Computed values

At the LDA level, TiPtGa [P63/mmc] (remark: doubtful: it includes the strain energy of another functional's geometry) shows a formation enthalpy of -0.86 eV/atom.